According to PBE, the neutral Zr vacancy in Mo1 Rh3 Zr2 [R3̄m] (simulation box of 24 atoms) (remark: doubtful: the average over energy may be far from the value at the Fermi level itself, and can even change the other way) has a density of states within about 0.4 eV of the Fermi level of 0.875 states/eV per atom.
At the MS2 level, Ag3 Ga1 [R3̄m] shows a density of states within about 0.4 eV of the Fermi level of 0.324 states/eV per atom.
At the LDA level, the neutral Ga vacancy in Ga1 In1 Te2 [R3̄m] (simulation box of 28 atoms) shows a density of states within about 0.4 eV of the Fermi level of 0.354 states/eV per atom.
According to PBE, A15 Ta₃Sn (remark: doubtful) has a density of states within about 0.4 eV of the Fermi level of 0.916 states/eV per atom.
At the PBE level, a neutral O interstitial in diamond-cubic Ge [Fd-3m] (32-atom cell) shows a density of states within about 0.4 eV of the Fermi level of 0.028 states/eV per atom.
At the PBEsol level, a neutral Ti-on-Si antisite in Ti3Co3GeSi2 [P31m] (27-atom cell) shows a density of states within about 0.4 eV of the Fermi level of 0.706 states/eV per atom.
At the PBEsol level, Ba3 K3 Rb2 [Pmma] shows a density of states within about 0.4 eV of the Fermi level of 1.196 states/eV per atom.
At the optB88-vdW level, Mo2 Si6 Ti1 [C222] shows a density of states within about 0.4 eV of the Fermi level of 0.353 states/eV per atom.
At the optB88-vdW level, the neutral Cu vacancy in Al2 Cu1 Ir1 [Pmmm] (biaxially strained by -3% in the (100) plane, cell of 32 atoms) shows a density of states within about 0.4 eV of the Fermi level of 0.336 states/eV per atom.
At the PBEsol level, a Ni atom occupying a Fe lattice site (12-fold site) in As1 Fe2 [P4/nmm] (on 1 of 16 sublattice sites) shows a density of states within about 0.4 eV of the Fermi level of 0.960 states/eV per atom, a spin polarisation near the Fermi level of -51.89 %, a net spin moment of the cell of 23.02 μB and a largest spin moment on one atom of 2.105 μB.
According to PBEsol, Co substituting for Pd in Ti2PdZn [P4/mmm] (under -1% of biaxial strain in the (001) plane, 1 in 8) has a density of states within about 0.4 eV of the Fermi level of 1.052 states/eV per atom.
At the PBE level, Bi1 Ca2 In1 Sr2 [Pmm2] shows a density of states within about 0.4 eV of the Fermi level of 0.693 states/eV per atom and an energy of mixing from Ca4InBi and Sr4InBi in the P4mm structure of 1.763 meV/atom.